Computed values

Task: estimate the r²SCAN result for an O atom (bonded to 4 Ga; 3.41 Å from the defect) at an O vacancy (charge +2; the missing O was bonded to 3 Ga; nearest metals Ga at 1.7 Å, Ga at 2.0 Å, Ga at 2.0 Å, Ga at 3.0 Å and Ga at 3.5 Å) in amorphous form of Ga2O3 (remark: such values missed their lab check; a learned potential made the glass; includes a lasting rearrangement of the glass).
Answer: NQCC C_Q for ¹⁷O -1.76 MHz and ηQ 0.66

Task: estimate the HISS result for an O vacancy with added 2 H near the interface of amorphous HfO2 on amorphous InGa3Zn2O8 (1.4 Å into the amorphous InGa3Zn2O8 from interface 1) (remark: one site in one model; includes a wider rearrangement of the stack; the passivant doesn't stay bonded at the defect; not checked against measurements).
Answer: energy required to remove 2 H as free atoms, with the charge staying at 0 4.13 eV and total energy gain from adding 2 free H atoms, with the Fermi level at the bottom of the conduction band of amorphous InGa3Zn2O8 5.85 eV

Task: estimate the RPBE//r²SCAN+rVV10 result for the reaction O-H* + Hf(NMe2)4 → O-Hf(NMe2)3* + HNMe2 (first ligand exchange) on hydroxylated monoclinic ZrO2(-111), with 4.5 bridging OH per nm² (1.33 nm² cell) (remark: r2SCAN+rVV10 missed its lab check on barriers).
Answer: ΔE‡ (from the adsorbed state) 0.27 eV, ΔE‡ measured from the infinitely separated reactants 1.09 eV, reverse barrier from the adsorbed products 0.72 eV and overall energy barrier including desorption (largest rise from any state to a later one) 1.09 eV

Task: estimate the PBE0-D3(BJ)//ωB97X-D3(BJ) result for the gas-phase dissociative electron attachment e⁻ + MoCl2(NCMe)2 → MoCl2(NCMe)⁻ + MeCN (NCMe: acetonitrile) (remark: not checked against measurements; a ground state's spin is unsure).
Answer: thermodynamic energy threshold E_thr at 0 K -1.02 eV

Task: estimate the HSE06-D3(BJ)//r²SCAN+rVV10 result for the reaction O-H* + Ru(PhEt)(Et-chd) → O-Ru(PhEt)(Et-chd·H)* (Ru(PhEt)(Et-chd) = (1-ethyl-1,4-cyclohexadiene)(ethylbenzene)ruthenium) on a-SiO2 (4.1 OH/nm²) (1.45 nm² of surface per supercell) (remark: not checked against measurements; one patch of a glass that a learned potential made; the slab has a lower form).
Answer: reaction energy to the adsorbed products, relative to the separated reactants -1.41 eV

Q: What does r²SCAN-D4//ωB97X-D3(BJ) give for gaseous AlH(SiH3) (name: hydrido(silyl)aluminium) (remark: not checked against measurements)?
A: The vertical ionisation energy (VIE) is 7.57 eV, the AIE is 6.80 eV, the EA_v is 0.86 eV, the adiabatic electron affinity (AEA) is 1.36 eV and the anion VDE is 1.73 eV.

Task: estimate the r²SCAN+rVV10 on rev-vdW-DF2 geometries result for an ordered monolayer of the carboxylic acid C3H6O2 (R-COOH → RCOO* + ½ H2, R = ethyl) on bare Co(0001) surface (5.44 molecules/nm², 2 per cell) (remark: not checked against measurements).
Answer: average reaction energy per adsorbate (uncoated surface and gas as reference, negative = favourable) -1.18 eV and bare-substrate work function 5.11 eV

Q: What does PBE0-D3(BJ)//ωB97X-D3(BJ) give for the gas-phase dissociative ionization e⁻ + Nb(NtBu)H → NbH⁺ + NtBu + 2 e⁻ (remark: not checked against measurements)?
A: The thermodynamic energy threshold E_thr at 0 K is 12.37 eV.

Task: estimate the HSE06 + one-dimensional multiphonon theory result for iridium in an interstitial position in diamond cubic silicon (Fd-3m) (net spin moment: 1 μB for charge 0, 0 μB for charge -1) (remark: from an extrapolated curve; other routes probably dominate; such values missed their lab check badly, and real capture can be far faster).
Answer: direct non-radiative multiphonon capture cross-section for holes at 300 K, defect initially in charge state -1 3.3e-18 cm², direct non-radiative multiphonon capture cross-section for holes at 150 K, defect initially in charge state -1 2.1e-21 cm², direct non-radiative multiphonon capture cross-section for holes at 450 K, defect initially in charge state -1 8.3e-17 cm², hole capture coefficient Cp at 300 K by direct multiphonon capture, initial charge state -1 5.2e-11 cm³/s and Ea(σp) near 300 K, q = -1 before capture 0.24 eV

Q: What does r²SCAN-D4//ωB97X-D3(BJ) give for the reaction COBr2(g) + e⁻ → CBr2⁺(g) + O(g) + 2e⁻ (remark: not checked against measurements)?
A: The thermodynamic energy threshold E_thr at 0 K is 15.97 eV.

Q: What does RPBE on r²SCAN geometries give for molybdenum in place of an palladium atom in amorphous Pd80Si20 (mean value over the sites sampled) (remark: not checked against measurements; a learned potential made the glass)?
A: The ΔE_sub, reference: bulk Mo, bulk Pd is 1.30 eV.

Task: estimate the binary-encounter-Bethe (BEB) theory on Hartree-Fock orbitals with an ωB97M-V threshold result for gaseous HfCl2I (name: dichloroiodohafnium) (remark: not checked against measurements; Hartree-Fock's electronic state may differ from DFT's).
Answer: total ionisation cross section σ_ion for 8 eV electrons 0.0205 Å², total ionisation cross section σ_ion for 10 eV electrons 0.285 Å², total ionisation cross section σ_ion for 12 eV electrons 0.912 Å², total ionisation cross section σ_ion for 15 eV electrons 3.13 Å², total ionisation cross section σ_ion for 20 eV electrons 7.15 Å² and total ionisation cross section σ_ion for 30 eV electrons 11.7 Å²